{"formula": "MgThBr6", "sg": "C2/m", "xc": "r2SCAN+D3(BJ)", "average Mg-site bond length (6 nearest neighbors) [Å]": 2.682}
{"formula": "MgV2O6", "sg": "C2/m", "xc": "GGA-PBEsol", "average Mg-site bond length (6 nearest neighbors) [Å]": 2.128}
{"formula": "Mg6S5Se", "sg": "C2/m", "xc": "GGA-PBEsol", "average Mg-site bond length (6 nearest neighbors) [Å]": 2.614}
{"formula": "monoclinic magnesium tungstate", "xc": "r²SCAN", "average Mg-site bond length (6 nearest neighbors) [Å]": 2.095}
{"formula": "Cu2MgSiO4", "sg": "C2/m, no. 12", "xc": "r²SCAN", "average Mg-site bond length (6 nearest neighbors) [Å]": 2.029}